Computed values

r²SCAN run on Mn4InGeC2 in P-6m2, No. 187 finished: interband contribution to ε_2 at 3 eV = 19, interband contribution to ε_2 at 5 eV = 11
r²SCAN+U run on SrNi2(PO4)2 in R-3, No. 148 finished: average Sr Bader charge = 1.72 e, average Ni Bader charge = 1.39 e, average P Bader charge = 3.85 e, average O Bader charge = -1.53 e
r²SCAN+rVV10 run on K2FeGeTe4 in I-42m, No. 121 finished: conduction-band effective mass parallel to the ab plane = 0.35 m_0, effective mass of electrons along the crystallographic c axis = 0.51 m_0
r²SCAN run on CaGa2P2 in P63/mmc, No. 194 finished: calculated direct band gap deformation potential ∂E_g,dir/∂ln V = -6.18 eV, inverse volume compressibility = 71.4 GPa